Computed values

Task: estimate the DFT-PBEsol result for the band of the bend of OH bonded to two Hf (mixed with the skeletal bend at Mo bonded to five F and two O; symmetric Mo-F stretch of F bonded to Hf and Mo; the lower in wavenumber of 2 such; one mode per cell) at the reacting site before the step O-MoF5* + H2O → O-MoF4(OH)* + HF (earlier: MoF6 binds at O-H and loses F as HF) on OH-covered monoclinic HfO2(-111) (2.3 terminal OH nm⁻², 2.3 bridging OH nm⁻²) (supercell cross-section 1.3 nm²) (remark: not checked against measurements; other bonds also changed, which the equation doesn't show; less sure, as it couples to atoms that were held; rough, from few k-points).
Answer: total in-plane IR intensity per cell (both components added) 10 km/mol

Q: What does rev-vdW-DF2 give for the band of the Si-O stretch of OH bonded to Si (the lower in wavenumber of 2 such; one mode per cell) at the reacting site after the step Mg-O-H* + Hf(NMe2)4 → Mg-O-Hf(NMe2)3* + HNMe2 (earlier: MgCp2 binds at O-H and loses Cp as CpH, then H2O replaces the grafted group's Cp with OH, releasing CpH) on α-cristobalite SiO2(101) with 4.9 single silanols per nm² (1.6 nm² cell) (remark: not checked against measurements; the product may have lower forms)?
A: The infrared intensity I_⊥ (per cell, field perpendicular to the surface plane) is 56 km/mol.

Task: estimate the r²SCAN+rVV10 result for the band of the scissor of NH2 bonded to Si (2 modes per cell) at the reacting site after the step N-H* + SiPh(OMe)3 → N-SiPh(OMe)2* + MeOH on β-Si3N4(0001) surface terminated with 6.0 NH2 and 6.0 NH per nm² (supercell cross-section 1.5 nm²) (remark: not checked against measurements; the product may have lower forms).
Answer: infrared intensity I_⊥ (per cell, field perpendicular to the surface plane) 29 km/mol

Q: What does DFT-PBEsol give for the band of the Si-O stretch of OH bonded to Si (4 modes per cell) at the reacting site after the step O-H* + MoO2Cl2 → O-MoO2Cl* + HCl on OH-terminated Si(111) (one OH per surface Si atom) (supercell cross-section 1.2 nm²) (remark: not checked against measurements; an idealized termination; the product may have lower forms; rough, from few k-points)?
A: The total in-plane IR intensity per cell (both components added) is 55 km/mol.